Calculated properties

r2SCAN+rVV10 gives the reaction HfCl4 → HfCl3* + Cl* at a full inhibitor layer of (dimethylamino)dimethyl(3,3,3-trifluoropropyl)silane (bound by SiMe2(C2H4CF3)(NMe2) → SiC6H13NF3* + CH3*; 1.3 per nm²) on bare W(110) (1.48 nm² cell) (remark: the inhibitors move aside, over an unknown barrier) a Bader partial charge on the reacting W atom in the transition-state structure of 0.23 e, a Bader partial charge on the reacting Hf atom in the transition-state structure of 1.94 e and a Bader partial charge on the reacting Cl atom in the transition-state structure of -0.70 e.